DFT results

- calcium magnesium tungstate (Ca2MgWO6) (C2/m): r²SCAN K/G 1.80, longitudinal sound velocity 6.87 km s⁻¹, transverse elastic wave velocity vt 3.88 km s⁻¹, average sound speed v_avg 4.31 km s⁻¹, Debye temperature 567 K, amorphous limit of the lattice thermal conductivity 1.6 W/(m K)